Q: What does SevenNet-0 (machine-learned potential) give for PbTe3 in P4/mmm?
A: The elastic constant C44 is 6.01 GPa, the Poisson's ratio (Hill average) is 0.346, the longitudinal speed of sound in a polycrystal is 2.893 km/s, the transverse speed of sound in a polycrystal is 1.403 km/s and the elastic Debye temperature is 144.8 K.